crystal; space group; theory; ScSbO4–ScAsO4 mixing energy (P21/c endmembers as reference) [meV per atom]
Sc2SbAsO8; P-1; vdW-DF3-opt2; 6.783